Calculated properties

When the H_{i} defect in chalcopyrite lithium indium ditelluride is calculated with r2SCAN meta-GGA, the binding energy Eb of one inserted H atom is -1.54 eV, the change in cell volume induced by one extra hydrogen atom is 19.6 Å3 and the change in total magnetic moment of the cell on adding one H atom is 1 μ_B.